First-principles data

| formula | space group | functional | remark | heat of formation [eV/atom] |
|---|---|---|---|---|
| N$_{5}$Nb$_{2}$Ta$_{2}$Ti | C2/m, no. 12 | DFT-PBE | doubtful: it includes the strain energy of another functional's geometry | -1.22 |
| In$_{6}$S$_{3}$Se$_{2}$Te | Cm, no. 8 | PET-MAD-S 1.6+D3(BJ) (machine-learned potential) | - | -0.66 |